DFT results

1. CdZn2STe2 (Imm2), Br substituting for S, 1 in 5: r2SCAN substitution energy 1.18 eV
2. chalcopyrite MgGeAs2, Au_Mg, sublattice concentration 1/8: PBEsol substitution energy 1.52 eV
3. hexagonal HfB2, Ir_Hf, sublattice concentration 1/8: SCAN (remark: doubtful: it includes the strain energy of another functional's geometry) substitution energy 5.19 eV
4. CaMo2O4 (Imma), W substituting for Mo, 1 in 8: HSE06 substitution energy 1.03 eV
5. Ba2Zn4InGe3 (P-4m2, No. 115), Si_In, sublattice concentration 1/4: MACE-MPA-0 (machine-learned potential) substitution energy 0.20 eV
6. GeS2 (I-42d, No. 122), Na_Ge, sublattice concentration 1/10: LDA (remark: doubtful: it includes the strain energy of another functional's geometry) substitution energy 1.56 eV
7. Tl4ZrS4 (C2/m, No. 12), Zn_Tl (4-fold site), sublattice concentration 1/12: rVV10 substitution energy 0.90 eV
8. ZrSnS3Se (P1, No. 1), W_Sn (5-fold site), sublattice concentration 1/4: HSE06 (remark: doubtful: it includes the strain energy of another functional's geometry) substitution energy 0.19 eV